Computed values

* amorphous InGaZnO4 (cooled at 270 K/ps), O atom (neighbours Ga at 1.81 Å (which has 4 O), Ga at 1.82 Å (4 O), Zn at 2.00 Å (4 O); 2.37 Å from the defect) at an O vacancy (charge +2; the missing O was bonded to 1 In, 1 Ga and 1 Zn; nearest metals Zn at 2.0 Å, In at 2.3 Å, Ga at 2.5 Å, Zn at 3.1 Å and In at 3.3 Å): r2SCAN (remark: such values missed their lab check; a learned potential made the glass) ¹⁷O NMR quadrupolar coupling parameter C_Q 5.09 MHz, EFG asymmetry parameter η 0.51
* amorphous In-Ga-O with In:Ga = 1:1, O atom (of a hydroxyl; neighbours Ga at 1.98 Å (which has 5 O), Ga at 2.04 Å (5 O), In at 2.44 Å (5 O); H at 1.001 Å; 1.0 Å from the defect) at interstitial H (charge -1; as a hydroxyl; nearest metals Ga at 2.4 Å, Ga at 2.5 Å, Ga at 2.5 Å, Ga at 2.8 Å and In at 2.9 Å): r2SCAN (remark: such values missed their lab check; a learned potential made the glass; it may ionize in a larger cell; metals trap two of the electrons, and in HSE06 such forms are almost never as stable as charge +1; includes a lasting rearrangement of the glass) ¹⁷O NMR quadrupolar coupling parameter C_Q -4.00 MHz, EFG asymmetry parameter η 0.15
* a-InGaZnO (In:Ga:Zn = 1:2:1), O atom (bonded to 1 In and 2 Ga; 3.26 Å from the defect) at an O vacancy (charge 0; the missing O was bonded to 1 In, 2 Ga and 1 Zn; nearest metals Ga at 1.6 Å, In at 1.6 Å, Zn at 1.9 Å, Ga at 3.2 Å and Ga at 3.2 Å): LAK on r2SCAN geometries (remark: such values missed their lab check; a learned potential made the glass; includes a lasting rearrangement of the glass) ¹⁷O NMR quadrupolar coupling parameter C_Q 5.23 MHz
* a-InGaZnO (In:Ga:Zn = 3:1:1), O atom (bonded to 3 In and 1 Zn; 3.93 Å from the defect) at interstitial H (charge -1; as a hydroxyl; nearest metals In at 2.5 Å, Zn at 2.7 Å, In at 2.7 Å, In at 2.8 Å and Zn at 3.1 Å): LAK on r2SCAN geometries (remark: such values missed their lab check; a learned potential made the glass; it may ionize in a larger cell; metals trap two of the electrons, and in HSE06 such forms are almost never as stable as charge +1; the sign means little, as η is near 1) ¹⁷O NMR quadrupolar coupling parameter C_Q 1.82 MHz
* amorphous In-Zn oxide (In:Zn = 1:3), O atom (bonded to 1 In and 3 Zn; 2.56 Å from the defect) at interstitial H (charge +1; as a hydroxyl; nearest metals Zn at 2.2 Å, Zn at 2.3 Å, In at 2.7 Å, In at 2.8 Å and Zn at 2.9 Å): LAK on r2SCAN geometries (remark: such values missed their lab check; a learned potential made the glass) ¹⁷O NMR quadrupolar coupling parameter C_Q -2.64 MHz
* a-InGaZnO (In:Ga:Zn = 2:1:1), O atom (bonded to 1 In, 1 Ga and 1 Zn; 2.44 Å from the defect) at interstitial H (charge +1; as a hydroxyl; nearest metals Zn at 2.3 Å, In at 2.6 Å, In at 2.7 Å, In at 2.9 Å and In at 2.9 Å): LAK on r2SCAN geometries (remark: such values missed their lab check; a learned potential made the glass) ¹⁷O NMR quadrupolar coupling parameter C_Q 4.75 MHz
* amorphous Ga₂O₃, O atom (bonded to 3 Ga at 1.84 to 2.00 Å), defect-free, melt-quenched sample 4: LAK on r2SCAN geometries (remark: such values missed their lab check; a learned potential made the glass) ¹⁷O NMR quadrupolar coupling parameter C_Q 5.04 MHz
* amorphous In-Ga-O with In:Ga = 3:1, O atom (bonded to 3 In; 3.76 Å from the defect) at an O vacancy holding one H (charge +1; as H on metal; the missing O was bonded to 4 In; nearest metals In at 2.1 Å, In at 2.2 Å, In at 2.3 Å, In at 3.0 Å and Ga at 3.3 Å): LAK on r2SCAN geometries (remark: such values missed their lab check; a learned potential made the glass) ¹⁷O NMR quadrupolar coupling parameter C_Q 3.31 MHz
* amorphous In-Ga-O with In:Ga = 2:1, O atom (bonded to 3 In and 1 Ga; 3.37 Å from the defect) at interstitial H (charge +1; as a hydroxyl; nearest metals Ga at 2.5 Å, Ga at 2.6 Å, Ga at 2.6 Å, In at 2.8 Å and In at 2.9 Å): HSE06 on r2SCAN geometries (remark: such values missed their lab check; a learned potential made the glass) ¹⁷O NMR quadrupolar coupling parameter C_Q 2.65 MHz
* amorphous In-Zn-O with In:Zn = 1:1, O atom (bonded to 2 In and 1 Zn; 2.74 Å from the defect) at interstitial H (charge -1; as H on metal; nearest metals Zn at 1.7 Å, In at 1.8 Å, Zn at 2.7 Å, Zn at 2.8 Å and Zn at 2.8 Å): HSE06 on r2SCAN geometries (remark: such values missed their lab check; a learned potential made the glass; usually not the lowest form at this charge) ¹⁷O NMR quadrupolar coupling parameter C_Q 4.35 MHz
* amorphous In-Ga-Zn oxide (In:Ga:Zn = 1:1:4), O atom (bonded to 1 In, 1 Ga and 1 Zn at 1.81 to 2.11 Å), defect-free, quenched sample 1: r2SCAN with semicore states (remark: such values missed their lab check; a learned potential made the glass) ¹⁷O NMR quadrupolar coupling parameter C_Q 3.85 MHz
* amorphous Ga-Zn-O with Ga:Zn = 5:1, O atom (bonded to 3 Ga; 2.73 Å from the defect) at an O vacancy holding one H (charge -1; as H on metal; the missing O was bonded to 2 Ga and 2 Zn; nearest metals Ga at 1.4 Å, Ga at 1.7 Å, Ga at 2.1 Å, Ga at 3.0 Å and Ga at 3.6 Å): HSE06 on r2SCAN geometries (remark: such values missed their lab check; a learned potential made the glass; metals trap two of the electrons, and in HSE06 such forms are almost never as stable as charge +1) ¹⁷O NMR quadrupolar coupling parameter C_Q 6.17 MHz
* a-InGaZnO (In:Ga:Zn = 3:1:2), O atom (bonded to 2 In and 2 Ga at 1.88 to 2.58 Å), defect-free, melt-quenched sample 7: r2SCAN with semicore states (remark: such values missed their lab check; a learned potential made the glass) ¹⁷O NMR quadrupolar coupling parameter C_Q 3.68 MHz
* a-InGaZnO (In:Ga:Zn = 1:3:2), O atom (bonded to 2 In and 1 Ga; 3.82 Å from the defect) at interstitial H (charge -1; as a hydroxyl; nearest metals Ga at 2.4 Å, Zn at 2.6 Å, In at 3.0 Å, Ga at 3.1 Å and Zn at 3.3 Å): HSE06 on r2SCAN geometries (remark: such values missed their lab check; a learned potential made the glass; metals trap two of the electrons, and in HSE06 such forms are almost never as stable as charge +1; includes a lasting rearrangement of the glass) ¹⁷O NMR quadrupolar coupling parameter C_Q 5.93 MHz
* amorphous In-Ga-Zn oxide (In:Ga:Zn = 4:2:3), O atom (bonded to 2 In and 2 Zn; 3.25 Å from the defect) at interstitial H (charge +1; as a hydroxyl; nearest metals Zn at 2.4 Å, In at 2.5 Å, Zn at 2.5 Å, In at 2.6 Å and In at 2.6 Å): LAK on r2SCAN geometries (remark: such values missed their lab check; a learned potential made the glass) ¹⁷O NMR quadrupolar coupling parameter C_Q 2.56 MHz
* amorphous In2O3, O atom (bonded to 4 In; 3.63 Å from the defect) at interstitial H (charge -1; as a hydroxyl; nearest metals In at 2.7 Å, In at 2.9 Å, In at 2.9 Å, In at 3.0 Å and In at 3.2 Å): r2SCAN (remark: such values missed their lab check; a learned potential made the glass; the structure isn't a minimum in HSE06; it may ionize in a larger cell; metals trap two of the electrons, and in HSE06 such forms are almost never as stable as charge +1; includes a lasting rearrangement of the glass) ¹⁷O NMR quadrupolar coupling parameter C_Q -3.10 MHz, EFG asymmetry parameter η 0.55